Computed values

Crystal; Case; Method; Remark; Thermodynamic transition level (-1/-2) with respect to the valence band maximum of orthorhombic HfO2 [eV]; Trap depth ε(-1/-2) below the o-HfO2 CBM [eV]; Defect level (-1/-2) above E_V of a-SiO2 [eV]; E_CBM(a-SiO2) − ε(-1/-2) [eV]
oxygen interstitial near the interface between orthorhombic HfO2(100) and amorphous SiO2; 0.1 Å into the orthorhombic HfO2 from interface 1, bonded to 4 Hf at charge +1, bonded to 3 Hf at charge -2; HSE; "one site in one model; a metastable level; its depth differs with its charge; this method missed its lab check"; 1.88; 4.15; 2.46; 5.01